Ti3Zn2O [P4132] by DFT-r2SCAN -> shear modulus 101 GPa, Young's modulus 248 GPa
Zn2AlVN4 [Pc], Si on V's site by the study of a defect (r²SCAN, against HSE06's band edges, with one trapped carrier's self-interaction removed) -> defect's formation energy in mid-gap, under the growth that favours it 0.63 eV
SmAl4C3N [P21/m] by DFT-r2SCAN (remark: 4f moments left out) -> net moment 0.00 μB per atom
VMo2C2 [Cmcm] by DFT-r2SCAN -> volume 10.8 Å³ per atom
CuMo2O6 [P-1] by r²SCAN+U (remark: the magnetic order is undecided) -> net moment 0.03 μB per atom
NpTe3 [P21/m] by r²SCAN+rVV10 -> density 7.63 g/cm³, energy above competing phases 133 meV/atom, cohesive energy 3.93 eV/atom
Zr3Re2OsSi2B (131) [Amm2] by DFT-r2SCAN -> surface energy 2.62 J/m²
Mg3In36CrN40 [Pm], Cu_i defect by DFT-r2SCAN (remark: may include the filling of a band) -> binding energy of one added Cu atom -1.29 eV